compound & symmetry & functional & result \\
\hline
CrMg₂O₄ & C2/c, monoclinic & r2SCAN+U & shortest Cr–O bond length 1.87 Å; shortest Mg–O bond length 1.95 Å \\
AgF₇Ir & Pnma, orthorhombic & DFT-r2SCAN & formation energy relative to the convex hull 7 meV atom⁻¹; cohesive energy 3.36 eV/atom; volumetric mass density 4.96 g/cm^3; ΔEf with SOC -1.584 eV/atom \\
HfTeS & P3m1 & DFT-HSE06 & calculated direct band gap 1.19 eV; bandgap calculated with spin–orbit coupling (SOC) 0.00 eV \\
ordered ZrGe₀.₅Si₀.₅ & P2₁/m, monoclinic & DFT-r2SCAN & average Bader charge of Zr 1.33 e; average Bader charge of Ge -1.35 e; average Bader charge of Si -1.30 e \\
C₁₄H₁₁NO₂ & P1̄, triclinic & r2SCAN+rVV10 & elastic stiffness C45 3.1 GPa; elastic stiffness C46 5.5 GPa; elastic stiffness C56 -1.5 GPa \\
Ca3PdSb3 & C2/m & r2SCAN+rVV10 & ρλ product along the least favorable axis 73.3 ×10⁻¹⁶ Ω m² \\
Au₇Sc₂Zn₁₂ & P3̄, trigonal & DFT-r2SCAN & average atomic basin volume of scandium from Bader analysis 11.4 Å^3; average atomic basin volume of gold from Bader analysis 23.0 Å^3; average atomic basin volume of zinc from Bader analysis 13.6 Å^3 \\
Mo₄O₂₄P₅ & Cc, monoclinic & r2SCAN+U & average Bader charge of Mo 2.91 e; average Bader charge of P 3.91 e; average Bader charge of O -1.30 e \\
BaPt₉Sr₂ & R3̄m, rhombohedral & DFT-r2SCAN & volume-normalized absorption cross section of a small nanosphere in water (400–700 nm) 16 μm²/μm³; volume-normalized absorption cross section of a small nanosphere in water (700–1350 nm) 4.2 μm²/μm³ \\
Rb4Mn3SnCl12 & Im-3m & r2SCAN+U+rVV10 shifted to the HSE06 gap & n∞ 1.82; optical permittivity ε_opt 3.31; n at 589 nm 1.87; V-number 22; direct absorption edge (α = 1 μm⁻¹) 3.83 eV; calculated offset of the absorption onset above the band gap 0.13 eV \\
MgMn5Ti(PO4)6 & P1 & r2SCAN+U & spontaneous magnetization 0.33 T \\
V4Cr2Ge3C3 & C2/c & DFT-r2SCAN & V 3d partial density of states at the Fermi level per eV per V atom 1.08; Cr 3d partial density of states at the Fermi level per eV per Cr atom 1.01; Ge 4s partial density of states at the Fermi level per eV per Ge atom 0.043; Ge 4p partial density of states at the Fermi level per eV per Ge atom 0.21; C 2p partial density of states at the Fermi level per eV per C atom 0.085 \\